Calculated properties

DFT (LDA) run on ordered In0.2Al0.8Sb0.4As0.6 in I-4m2 finished: C33 = 94.61 GPa, C44 = 44.71 GPa, Poisson's ratio νH in the Hill approximation = 0.266, theoretical Vickers hardness (Hv, empirical model) = 5.293 GPa, speed of sound (longitudinal, polycrystalline) = 4.961 km s⁻¹, transverse wave speed cT in a polycrystalline solid = 2.801 km s⁻¹